DFT results

compound & symmetry & case & method & remark & result \\
\hline
Ti6In2N & P4/mmm & - & BLYP & - & density of states within about 0.4 eV of the Fermi level 1.253 states/eV per atom \\
PtPd3Ni4 & I4/mmm & (100) surface, 3.8 Å film & r²SCAN+rVV10 & doubtful: it includes the strain energy of another functional's geometry & surface energy 2.25 J/m2 \\
CoEuGe$_{3}$ & No. 107 & (100) face, d$_{slab}$ = 4.2 Å & GGA-PBEsol & - & calculated band gap 0.00 eV \\
RhPd8 & I4/mmm & neutral Pd vacancy (next to 11 Pd and 1 Rh), 27-atom cell & HSEsol & - & density of states within about 0.4 eV of the Fermi level 1.220 states/eV per atom \\
Ga$_{4}$Ag$_{2}$PdBa & No. 166 & (10$\bar{1}$0) face, d$_{slab}$ = 3.8 Å & HSE & - & calculated band gap 0.00 eV \\
Zn$_{2}$HgMgTe$_{3}$Se & No. 8 & - & GGA-PBEsol & - & mean electron effective mass 0.08 m_e \\
SrTeO$_{4}$ & No. 13 & - & TPSS & - & mean electron effective mass 0.52 m_e \\
InAsO$_{4}$ & No. 63 & substitutional Pb impurity at the In site ($\mathrm{Pb_{In}}$), 1/8 substitution & HSE12s & doubtful & calculated widest gap near the Fermi level 1.533 eV \\
Ac$_{4}$Se$_{2}$TeSH$_{4}$ & No. 12 & - & HSE & - & energy of mixing from Ac2SeTeH2 and Ac2SeSH2 in the P-3m1 structure 25.40 meV/atom \\
D03 AlV$_{3}$ & - & - & r²SCAN & - & density of states within about 0.2 eV of the Fermi level 0.797 states/eV per atom; mean Fermi velocity 1.529 10⁵ m/s \\
PtAcI & - & substitutional Br impurity at the I site ($\mathrm{Br_{I}}$) in a sheet, with 25% bromine & GGA-PBEsol & doubtful & electron affinity 3.94 eV \\
CoSrGe$_{2}$ & No. 166 & (11$\bar{2}$0) face, d$_{slab}$ = 4.0 Å & vdW-DF-cx & - & net magnetic moment 0.00 μB/atom \\
As$_{2}$SO$_{2}$ & No. 5 & - & rev-vdW-DF2 & - & density 3.710 g/cm³; mean distance to the nearest neighbour 1.927 Å; lattice constant a 10.21 Å; lattice constant c 4.921 Å; β of the conventional cell 118.1 °; mean distance from O to its 2 nearest neighbours 1.841 Å \\
BiYO$_{3}$ & No. 148 & (0001) face, d$_{slab}$ = 19.7 Å & DFT-LDA & - & ionization energy 6.42 eV \\
Nb3N2 & R-3c & neutral H interstitial, 40-atom cell & HSE12s & - & density of states within about 0.4 eV of the Fermi level 0.378 states/eV per atom \\
Ca2Ir4Ga3Sn & P-4m2 & neutral Ga interstitial, 30-atom cell & r²SCAN+SOC & - & density of states within about 0.4 eV of the Fermi level 0.393 states/eV per atom \\
Sn$_{4}$CuPd$_{2}$ & No. 12 & - & GGA-PBEsol & - & volume 20.5 Å³/atom \\
Ta$_{2}$CN & No. 156 & - & GGA-PBEsol & - & volume 13.3 Å³/atom \\
L12 CrNi3 & Pm-3m & neutral Ni-on-Cr antisite, 32-atom cell & GGA-PBEsol & - & density of states within about 0.4 eV of the Fermi level 1.345 states/eV per atom; spin polarisation near the Fermi level 52.74 %; net spin moment of the cell 11.99 μB; largest spin moment on one atom 1.996 μB \\
perovskite FeCaO$_{3}$ & No. 62 & (100) face, d$_{slab}$ = 5.3 Å & r²SCAN+SOC & - & ionization energy 6.10 eV \\
MnBa$_{2}$O$_{4}$ & No. 139 & - & r²SCAN+rVV10 & not the ground state & density of states within about 0.2 eV of the Fermi level 0.122 states/eV per atom; spin polarisation near the Fermi level 72.08 %; largest spin moment on one atom 2.615 μB \\
Sn$_{4}$AuRb$_{3}$ & No. 59 & (100) face, d$_{slab}$ = 10.6 Å & HSE & - & calculated smallest direct gap 0.404 eV \\
GaIr$_{3}$Y$_{2}$Si$_{4}$ & No. 115 & substitutional Cd impurity at the Ga site ($\mathrm{Cd_{Ga}}$), 1/4 substitution & rev-vdW-DF2 & - & density of states within about 0.4 eV of the Fermi level 0.474 states/eV per atom \\
Ba2Ag4Sn3Ge & Amm2 & - & HSE & - & volume 26.1 Å³/atom \\